RPBE//rev-vdW-DF2 gives the reaction Cu(P(CH3)3)(acac)* → Cu(acac)* + P(CH3)3* on Al-terminated θ-CuAl2(001) precovered with 2.7 CH3CH(CH2)CH3 per nm² (1.83 nm² cell, acac: acetylacetonate) (remark: the surface itself rearranges; a bond is so stretched that an adsorbate may be little more than its pieces; the layer rearranges into a higher form than its reference, and a lower one may exist; an adsorbed state may be short-lived; it may split as it lands; the saddle has no imaginary mode on a rigid slab; the search may have missed a lower arrangement of the layer; further bonds break past the saddle) an activation barrier from the adsorbed reactant of 1.12 eV.
r²SCAN gives Ba- and Nb-codoped o-HfO2 (Pca2₁), Ba at 6.25% and Nb at 12.5% of the cation sublattice (unstressed, a single quasi-random Hf26Nb4Ba2O64 supercell, uniform P reversal in which polar and spacer layers trade places) (remark: the same calculation in r2SCAN+rVV10 missed its lab check; real films switch at far lower fields) an intrinsic coercive field from the path's steepest slope (forward) of 7.5 MV/cm and an intrinsic coercive field from the path's steepest slope (backward) of 10.5 MV/cm.
RPBE//rev-vdW-DF2 predicts that the Si2Cl6* → SiCl2SiCl3* + Cl* elementary reaction on Si-terminated IrSi ((011) facet, axes b < a < c) with an Si precoverage of 7.6 per nm² (lateral cell area: 1.57 nm²) (remark: the reactant is unbound in this method, so this means little) has an activation barrier from the adsorbed reactant of 0.63 eV.
ωB97M-V/SMD//B3LYP-D4 gives TS3 of HF2⁻ attack on the Si-Si bond of the silicon cluster model SiH(SiH3)2-SiH3 in aqueous solution (1 further explicit water, etchant at 1 mol/L, associative path; at this point: H transfer) a Si-Si Wiberg bond order (bond to the leaving group) of 0.05, an intrinsic atomic orbital charge on the central Si of 0.68 e and an intrinsic atomic orbital charge on the leaving Si of 0.07 e.
ωB97X-D3(BJ) predicts that gaseous Ni(OH)(dmamp) (name: (1-dimethylamino-2-methyl-2-propoxo)(hydroxo)nickel) has a zero-point energy of 5.866 eV.
PBE0-D3(BJ)//ωB97X-D3(BJ) predicts that the gas-phase dissociative ionization of the WOCl4–tetrahydrofuran complex to WOCl4⁺, free neutral THF and 2 electrons (thf: tetrahydrofuran) (remark: not checked against measurements) has a thermochemical threshold energy at 0 K of 11.07 eV.
r2SCAN ΔSCF on HSE06 geometries gives an In atom (bonded to 5 O at 2.07 to 2.44 Å; 5.2 Å from the defect's centre; 0.6 Å into the amorphous Al2O3 from the interface) at an O vacancy with added H (charge +3; 0.9 Å into the amorphous In3GaZn2O8 from the interface) in a stack of amorphous Al2O3 on an amorphous In3GaZn2O8 substrate (remark: atoms' shifts narrowly missed their lab check; one small model of the interface; includes a wider rearrangement of the stack; atoms move off their sites; the passivant doesn't stay bonded at the defect) a core-level In 3d binding-energy shift (relative to the same atom without the defect) of 0.99 eV.
r2SCAN+rVV10 predicts that a free-standing (111) film of 6 cation layers cut from polar orthorhombic (Pca21) ZrO2 (polar axis c, with 1 × (OH⁻ added on the positive face and H⁺ added on the negative face), doped with 1 La for Zr and 1 interstitial H per 46 Å² cell, dopants in the outermost cation layer at the polarization's positive face) (remark: not checked against measurements) has a mean effective coordination number of La of 6.0, a mean bond length of La of 2.429 Å, a mean Bader charge of La of 2.19 e, a shortest distance from La to H of 4.11 Å and a mean change in the bond vectors far from the dopants of 0.00 Å.
RPBE on rescaled r2SCAN geometries gives a free-standing 0.61 nm diameter [2-1-10] nanowire of Ti (P63/mmc) (5 atoms per repeat) (remark: not checked against measurements; partly reconstructed from the ideal cut) an excess energy over the bulk crystal (0 K) of 1.346 eV/atom and an excess energy per nominal surface area (0 K) of 1.87 J/m².
r2SCAN+rVV10 predicts that a 2-atom Fe cluster on monolayer 1T-SnS2 (lowest form found, including any reaction with the surface) (remark: an atom lies within the surface; it reacts with the surface, and a lower structure may well be missing; its magnetic state differs between methods) has a shortest Fe-Fe distance within the cluster of 2.58 Å, a shortest distance to a surface S atom of 2.20 Å, a net Bader charge on the cluster of 1.41 e, a net Hirshfeld spin moment on the cluster of 5.3 μB and an adhesion energy against the free cluster frozen in this shape (positive if bound) of 6.17 eV.
r²SCAN predicts that diffusion of the interstitial N along the coincidence interface of tetragonal MoSi2(110) with Ti(0001) (4:9 lattice match, 0.1° rotation, strains of 2.8% and 2.5% in Ti) (remark: this method missed its lab check; an idealized interface; the defect probably lies lower away from the interface) has a migration barrier (along [-111]) of 1.34 eV, a migration barrier (in the plane, perpendicular to [-111]) of 1.34 eV, a migration barrier in the easiest direction minus the bulk's of 0.38 eV and a migration barrier in the easiest direction minus the bulk's, plus the segregation energy of -5.35 eV.
HSE06 predicts that an As dangling bond (backed by two Ga and one As) near the interface of Al2O3 on As-terminated GaAs(001) (1.2 Å into the GaAs from interface 1, the upper As-terminated (001) face of GaAs against Al2O3, total charge 0, reaction: As-H → bare As + H in a nearby bond) (remark: one path at one site in one model; the bonds that change differ from those named; an end point may not be fully relaxed; the path dips below its end; the products have a lower arrangement; not checked against measurements) has a reaction energy (final less initial state) of 0.46 eV.
HISS + transition-state theory with a kT/h prefactor predicts that an N vacancy close to the SiO2/Al0.25Ga0.75N interface for the two polar orientations of Al0.25Ga0.75N (5.9 Å into the Al0.25Ga0.75N from interface 2, the N face, (000-1), of Al0.25Ga0.75N against SiO2, total charge +2, reaction: H in the N vacancy → the vacancy + H on a nearby anion) (remark: one path at one site in one model; not checked against measurements) has a log10 of the zero-point-corrected forward rate per second (at 125 °C) of -20.7 and a log10 of the zero-point-corrected forward rate per second (at 400 °C) of -6.8.
transition-state theory on r2SCAN+rVV10 gives a single Au adatom on uncoated MgO(100) (remark: this method missed its lab check on barriers) a rate per path of hopping in the easiest direction (25 °C) of 240000 s⁻¹, a rate per path of hopping in the easiest direction (100 °C) of 4.6e+06 s⁻¹, a rate per path of hopping in the easiest direction (250 °C) of 1.3e+08 s⁻¹ and a rate per path of hopping in the easiest direction (400 °C) of 8.7e+08 s⁻¹.
rev-vdW-DF2 predicts that H2* → 2 H* over amidinate-covered Ru(0001) at a Me-amd density of 3.1 nm⁻² (1.59 nm² cell, Me-amd: N,N'-dimethylacetamidinate) (remark: this method missed its lab check on clean surfaces' barriers; no saddle was found on the path) has an energy of the proposed path's top above the separately adsorbed products of 0.86 eV and an energy of the proposed path's top relative to the gas-phase reactant of -0.30 eV.
r2SCAN molecular dynamics gives one impact of a neutral 25 eV Ne atom on structurally reorganized variant of NH2- and NH-bearing amorphous Si3N4 (along the surface normal, aiming point 0.1 Å from the uppermost Si atom, trajectory missing H 0.7 Å above the top by 0.60 Å and N at the top by 0.66 Å, 0 K slab, depth d > 0 below the host's highest atom, d < 0 above it) (remark: one trajectory, not a mean; a learned potential made the glass) a distance from the projectile to its nearest atom (at 27.4 fs) of 2.10 Å, a distance from the projectile to its nearest atom (at 36.4 fs) of 1.76 Å, a distance from the projectile to its nearest atom (at 48.4 fs) of 2.07 Å, a distance from the projectile to its nearest atom (at 59.7 fs) of 2.21 Å, a distance from the projectile to its nearest atom (at 70.5 fs) of 1.83 Å and a distance from the projectile to its nearest atom (at 80.2 fs) of 2.59 Å.
rev-vdW-DF2 gives Ir(CH2CHCH2)(CO)3* → Ir(CH2CHCH)(CO)3* + H* on Ir(211) already carrying 2.2 × 10¹⁴ CH2CHCH2/cm² (lateral cell area: 1.82 nm²) (remark: this method missed its lab check on clean surfaces' barriers) an energy of the transition state relative to the gas-phase reactant of -2.84 eV.
binary-encounter-Bethe (BEB) theory on G0W0 levels//ωB97X-D3(BJ) predicts that gaseous CF3CO (name: trifluoroacetyl radical) (remark: this method missed its lab check) has a peak total electron-impact ionization cross section of 7.73 Å².
PBEsol + non-self-consistent spin-orbit coupling on rescaled r2SCAN geometries predicts that a freestanding 1.14-nm-thick (110)-oriented thin film of WSi2 (I4/mmm, no. 139) (thickness: 5 atomic layers, adsorbate: N (ordered, top side only), coverage: 5.6 atoms/nm²) has a density of states at the Fermi level (per atom of the conductor) of 0.492 states/(eV atom).
rev-vdW-DF2 predicts that the reaction Ni(CH2CHCH2)(Cp)* → Ni(CH2CHCH2)* + (Cp)* on Ni-terminated δ-Ni2Si(100) (axes b < a < c) precovered with 7.6 H per nm² (lateral cell area: 1.05 nm²) (remark: this method missed its lab check on clean surfaces' barriers; the layer rearranges into a higher form than its reference, and a lower one may exist) has an energy of the transition state relative to the gas-phase reactant of -1.81 eV.
r2SCAN molecular dynamics predicts that one impact of a neutral 25 eV O atom on adsorbate-free monoclinic HfO2(-111) (incidence along the surface normal, lateral distance 0.80 Å to the O atom 1.2 Å below the top and 1.59 Å to the Hf atom 1.2 Å below the top, slab temperature 0 K) (remark: not checked against measurements; one trajectory, not a mean) has a relaxed depth of the O that stays (below the host's highest atom, negative above it) of 1.4 Å, a number of the slab's bonds left broken (between the atoms that remain, after relaxing) of 2 and a number of new bonds in the slab (between the atoms that remain, after relaxing) of 1.
binary-encounter-Bethe (BEB) theory on G0W0 levels//ωB97X-D3(BJ) predicts that gaseous HfCl3(NHMe) (name: trichloro(methylamido)hafnium) (remark: not checked against measurements) has a peak total electron-impact ionization cross section of 19.7 Å² and an electron energy at the peak of the ionization cross section of 70 eV.
HSE06 gives an O atom (bonded to 4 Ga at 1.93 to 2.07 Å; 4.6 Å from the defect's centre; 1.6 Å into the β-Ga2O3 from the interface) at an O vacancy (charge +2; 6.0 Å into the β-Ga2O3 from the interface) in a stack of amorphous Al2O3 layer on beta-Ga2O3(-201) (remark: one small model of the interface; the glass has partly ordered) an intrinsic-atomic-orbital (IAO) charge of O (ground state) of -0.75 e.
r2SCAN on HSE06 geometries predicts that a pair made of copper at an interstitial site and hafnium substituting for silicon in low quartz (SiO2) (charge +2, spin 1/2, about C1 symmetry, nucleus: Si with 4 O at 1.57 to 1.68 Å, 2.77 Å from the atom with the most spin) (remark: the isotropic part lacks core polarization) has an isotropic ²⁹Si hyperfine coupling a of 4.42 MHz and an axial ²⁹Si hyperfine coupling b (A∥ = a + 2b) of -0.46 MHz.
r²SCAN gives an O atom (bonded to 4 Zn; 3.01 Å from the defect) at an O vacancy with one H 3.9 Å away (charge -1; as H on metal; the missing O was bonded to 4 Zn; the metals nearest to the vacant site are Zn at 1.6 Å, Zn at 1.8 Å, Zn at 1.9 Å, Zn at 2.1 Å and Zn at 2.9 Å) in amorphous ternary oxide containing gallium and zinc in a mole ratio of 1 to 2 (remark: such values missed their lab check; a learned potential made the glass; it may ionize in a larger cell; metals trap two of the electrons, and in HSE06 such forms are almost never as stable as charge +1) a quadrupole coupling C_Q of ¹⁷O of -2.53 MHz and a field-gradient asymmetry η of 0.45.
rev-vdW-DF2 predicts that an adsorbed layer of CH3 on Al-terminated Ni2Al3(10-11) (lateral cell area: 1.21 nm²) (remark: not checked against measurements) has a mean adsorption energy per adsorbate (negative if bound) (10.8 per nm²) of -1.93 eV.
ωB97M-V/C-PCM//B3LYP-D4 gives the reaction SiF3-Si(OH)3 + F⁻ (Si-Si cleavage, aqueous, Si cluster model) (explicit solvation by 3 further H2O, 1 mol dm⁻³ etchant, by an associative mechanism) (remark: this method missed its lab check) a Gibbs energy of the first transition state relative to the separated reactants (Si-F forms, 25 °C) of 0.4 kJ/mol, a Gibbs energy of the first intermediate relative to the separated reactants (adduct, 25 °C) of -42.4 kJ/mol, a Gibbs energy of the second transition state relative to the separated reactants (Si-O forms and H transfer, 25 °C) of 24.6 kJ/mol, a Gibbs energy of the second intermediate relative to the separated reactants (adduct, 25 °C) of 21.9 kJ/mol, a Gibbs energy of the third transition state relative to the separated reactants (Si-Si breaks, 25 °C) of 48.0 kJ/mol and a Gibbs energy of the third intermediate relative to the separated reactants (with the bond broken and a new group on the center, 25 °C) of 19.4 kJ/mol.
PBE0-D3(BJ)/SMD//B3LYP-D4 gives the aqueous cleavage of the Si-H bond of Si(OSiH3)2(SiH3)-H (a cluster model of silicon's native oxide) by HF2⁻ with NH4⁺ (3 further explicit waters, etchant at 1 mol/L, its parts already together, associative path) (remark: this method missed its lab check) a Gibbs energy of the reactant complex relative to the separated reactants (25 °C) of 34.0 kJ/mol, a Gibbs energy of the first transition state relative to the separated reactants (Si-F forms, 25 °C) of 52.2 kJ/mol, a Gibbs energy of the intermediate relative to the separated reactants (adduct, 25 °C) of 39.6 kJ/mol, a Gibbs energy of the second transition state relative to the separated reactants (Si-H breaks and H transfer, 25 °C) of 59.9 kJ/mol and a Gibbs energy of the product complex relative to the separated reactants (25 °C) of -70.8 kJ/mol.
r²SCAN predicts that a Ga atom (neighbours O at 1.84, 1.87, 1.91, 2.01 and 2.10 Å; nearest metal In at 3.04 Å; 2.38 Å from the defect) at an O vacancy (charge +2; the missing O was bonded to 3 In and 1 Ga; nearest metals In at 2.1 Å, Ga at 2.4 Å, In at 2.5 Å, In at 2.7 Å and Ga at 3.3 Å) in amorphous In-Ga oxide (In:Ga = 3:1) (remark: not checked against measurements; a learned potential made the glass; without the cell's charged background, about 0.2 eV higher per unit of positive charge; with the core hole its sign may differ) has an initial-state Ga 1s binding-energy shift (relative to its element's mean in the defect-free film) of 0.16 eV and an initial-state Ga 1s binding-energy shift (relative to the same atom without the defect) of 0.47 eV.
PBE0-D3(BJ)//ωB97X-D3(BJ) predicts that an intermediate of the gas-phase ligand exchange MgCp2 + AlH3 → MgHCp + AlH2Cp (singlet, with both the old and the new bonds) (remark: not checked against measurements) has an enthalpy at 298 K relative to the separated reactants of -94.5 kJ/mol.
r²SCAN predicts that an O atom (bonded to 2 In and 1 Ga; 2.74 Å from the defect) at interstitial H (charge -1; as a hydroxyl; nearest metals Ga at 2.4 Å, Ga at 2.5 Å, In at 2.6 Å, Ga at 3.0 Å and Ga at 3.1 Å) in amorphous ternary oxide containing indium and gallium in a mole ratio of 1 to 5 (remark: such values missed their lab check; a learned potential made the glass; metals trap two of the electrons, and in HSE06 such forms are almost never as stable as charge +1) has a quadrupole coupling C_Q of ¹⁷O of 3.43 MHz and a field-gradient asymmetry η of 0.74.
r²SCAN predicts that an O atom (bonded to 2 In and 1 Ga; 1.84 Å from the defect) at interstitial H (charge +1; as a hydroxyl; nearest metals Ga at 2.4 Å, In at 2.6 Å, In at 2.7 Å, In at 2.9 Å and Ga at 3.1 Å) in amorphous ternary oxide containing indium and gallium in a mole ratio of 1 to 2 (remark: not checked against measurements; a learned potential made the glass; without the cell's charged background, about 0.2 eV higher per unit of positive charge; with the core hole its sign may differ) has an initial-state O 1s binding-energy shift (relative to its element's mean in the defect-free film) of 0.10 eV and an initial-state O 1s binding-energy shift (relative to the same atom without the defect) of 0.43 eV.